[r2SCAN+rVV10] InSe(0001) (P6_3/mmc)/BaMg2Sb2(0001) interface: work of separation = 0.318 J m-2, minimum atom–atom distance between film and substrate = 3.05 Å, dipole potential step across the interface = 0.285 eV
[r2SCAN+rVV10] hexagonal NbN(10-10)/HoTl(110) interface: work of separation = 2.37 J m-2, minimum atom–atom distance between film and substrate = 2.20 Å, ΔΦ (film relative to the substrate) = 1.58 eV
[r2SCAN+rVV10 with HSE06 band edges] Au(111) on Na2O(111) (antifluorite structure): Φ_Bn = 2.58 eV
[r2SCAN+rVV10] SrNbO3(010)/SrWO4(001) interface (remark: this method failed a lab check: work of separation): work of separation = 1.76 J m-2
[DFT (r2SCAN)] BaNpO3 [Pm-3m]: D_calc = 8.05 g cm⁻³, energy above the convex hull of competing phases = 44 meV atom⁻¹, cohesive energy = 6.37 eV per atom
[DFT (r2SCAN)] PbSb2O6-type SrSb2O6: total magnetic moment per atom = 0.00 μ_B/atom
[r2SCAN+rVV10] TiB(101)/PdCoO2(0001) interface: work of separation = 5.70 J m-2, minimum atom–atom distance between film and substrate = 2.29 Å, ΔΦ (film relative to the substrate) = -0.604 eV
[r2SCAN+rVV10] RuAl(110) on a tetragonal zirconia-type ZrO2(101) substrate: interface distance d_int = 1.28 Å
[r2SCAN+rVV10 with HSE06 band edges] HgF2(100)/Cu2ZnGeTe4(001) interface: band offset VBM(film) − VBM(substrate) = -2.26 eV, band offset CBM(film) − CBM(substrate) = -0.169 eV
[DFT (r2SCAN)] ZnIn2SnO6 [R3]: adhesion work on the Ag(111) surface (r2SCAN meta-GGA) = 0.83 J m-2
[r2SCAN+rVV10] Bi2In4S9(101)/ThCu2P2(0001) interface: work of separation = 0.562 J m-2, minimum atom–atom distance between film and substrate = 2.37 Å, dipole potential step across the interface = -0.989 eV
[r2SCAN+rVV10 with HSE06 band edges] SrWO4(001)/SiGe(110) interface: band offset VBM(film) − VBM(substrate) = -4.32 eV, band offset CBM(film) − CBM(substrate) = 0.618 eV